Within LDA, barium chromium oxide (Ba3Cr2O8) (R-3m) (+1.5% (10-10) biaxial strain) is found to have a DOS within ~0.4 eV of EF of 0.405 states/eV per atom, a spin polarisation in the vicinity of the Fermi level of 92.28 %, a max. atomic spin moment ms of 0.839 Bohr magnetons, an elastic strain energy of 3.148 meV/atom and a mean biaxial stress (tension positive) of 2.203 GPa.
Within GGA-PBEsol, NaH3NBr (P2_1) is found to have a conduction-band effective mass of 0.42 mₑ.
Within r²SCAN+D3(BJ), C9H5N (P-1) (-0.75% (001) biaxial strain) is found to have a harmonic average of the effective mass of holes over crystal directions of 3.900 mₑ, an elastic strain energy of 0.063 meV/atom and a mean biaxial stress (tension positive) of -0.124 GPa.
Within r²SCAN, Ag2PbSiO4 (I-4) is found to have an atomic volume of 14.4 Å^3/atom.
Within GGA-PBEsol, Hf2CrMn3 (R-3m) (+2.4% biaxial strain in the (10-10) plane, other dimensions held) (remark: doubtful) is found to have a mean NN distance of 2.599 Å, a minimum first-shell coordination distance d_min of Cr of 2.457 Å and a longest center-to-vertex distance in the Cr coordination polyhedron of 2.472 Å.
Within mBEEF, iron cobalt boride (FeCoB2) (Pmc2_1) is found to have a net magnetic moment μ of 0.27 μ_B/atom.
Within GGA-PBEsol, yttrium hafnium nitride (Y4HfN5) (I4/m) is found to have a DOS within ~0.2 eV of EF of 0.137 states/eV per atom.
Within PET-OMAD-S (machine-learned potential), lanthanum platinum oxide (La4PtO8) (Cmmm) is found to have a lowest optical-branch frequency at the BZ center (negative for an imaginary mode) of -138.5 cm^-1.
Within rVV10, C4Cl4S3 (P-1) (at 4.5 GPa) is found to have a conduction-band effective mass of 1.24 mₑ.
Within r²SCAN, scandium bismuth oxide (ScBiO4) (Cmmm) is found to have an atomic volume of 13.0 Å^3/atom.
Within vdW-DF2, the Mo-Cu compound Mo4Cu3 (Fmmm) (keeping the Mo4Ag3 lattice) is found to have a computed bandgap of 0.00 eV.
Within mBJ, Mg3P2O8 (Cmce) (on the lattice of Mg3V2O8) is found to have a computed smallest direct gap of 6.680 eV.
Mg2ZrPbO6 (R3) (on the lattice of Mg2ZrSnO6) was studied in r²SCAN, where its mean NN distance equals 2.026 Å and its average distance from the Pb site to its 6 nearest neighbors equals 2.180 Å.
RuCo2NiIrAl5 (Amm2) was studied in HSE, where its net magnetic moment μ equals 0.12 μ_B/atom.
Within rev-vdW-DF2, OCl2 (I4_1/amd) (remark: doubtful) is found to have a harmonic average of the effective mass of holes over crystal directions of 1.890 mₑ.
hafnium cobalt nickel silicide (Hf2Co3NiSi4) (P-4m2) was studied in PET-OMat-S (machine-learned potential), where its lowest optical-branch frequency at the BZ center (negative for an imaginary mode) equals 87.77 cm^-1.